DFT results

Crystal	Case	Method	Remark	EB(O 1s) (adsorbate-free surface E_vac = 0, calibrated to one experimental line) [eV]	O 1s binding energy shift relative to the substrate peak [eV]	O 1s XPS shift due to initial-state effects, measured from the substrate's own peak [eV]	Final-state term of ΔEB(O 1s) relative to the substrate peak [eV]
surface-fluorinated (-111)-oriented monoclinic HfO2 (fluorine areal density 18.3 nm⁻²)	surface O atom (bonded to 3 Hf; 3.2 Å below the adsorbate-free surface's top heavy atom; one of 2 alike) beside intact adsorbed Ta(NMe2)5, coverage 0.76 per nm²	r2SCAN ΔSCF on r2SCAN+rVV10 geometries	its lab check passed, but had no case like this; the surface is metastable, as it has a lower form; a bond of the surface opens	537.60	-0.24	-0.23	-0.01